crystal  case  theory  remark  Cl–P bond length [Å]  bond length between adsorbate Cl and surface Hf [Å]  Δz above the uppermost heavy atom of the adsorbate-free surface [Å]
hydroxylated monoclinic HfO2(-111), with 2.3 terminal OH and 2.3 bridging OH per nm²  Cl atom (bonded to P, and to Hf of the surface; one of 2 alike) of intact adsorbed PCl3, coverage 0.76 per nm²  r2SCAN+rVV10  at best metastable, as a reacted form is lower  2.10  2.94  1.0